Simulation summary

| crystal | case | method | remark | O 1s binding energy shift without final-state effects, relative to the O average in the defect-free film [eV] | initial-state O 1s core-level binding energy shift relative to the same atom in the defect-free structure [eV] |
|---|---|---|---|---|---|
| amorphous-phase InGaZnO4 | O atom (bonded to 3 In and 1 Ga; 3.26 Å from the defect) at an O vacancy holding one H (charge +1; as H on metal; the missing O was bonded to 1 In, 2 Ga and 1 Zn; nearest metals Ga at 1.9 Å, Zn at 2.1 Å, In at 2.3 Å, Ga at 2.5 Å and Ga at 2.9 Å) | r2SCAN | not checked against measurements; a learned potential made the glass; without the cell's charged background, about 0.2 eV higher per unit of positive charge; with the core hole its sign may differ | -0.04 | 0.13 |